First-principles data

a-HfO2 (6.7 OH/nm²), reaction O-H* + Hf(NMe2)4 → O-Hf(NMe2)3* + HNMe2 (Hf(NMe2)4 = tetrakis(dimethylamido)hafnium) at a full inhibitor layer of pinacolborane (bound by HBpin + H* → BC6H12O2* + H2; 3.3 per nm²), 1.19 nm² surface unit cell, gas-phase pressure of 10 Pa by transition-state theory on HSE06-D3(BJ)//r2SCAN+rVV10 (remark: not checked against measurements; from a constrained structure, not a true saddle; one patch of a glass that a learned potential made; the final products' energy is unknown; with estimated vibrations) → log10 of the net rate per site in s⁻¹, ignoring competing reactions (150 °C) -79.3, log10 of the net rate per site in s⁻¹, ignoring competing reactions (250 °C) -65.2, log10 of the net rate per site in s⁻¹, ignoring competing reactions (350 °C) -55.6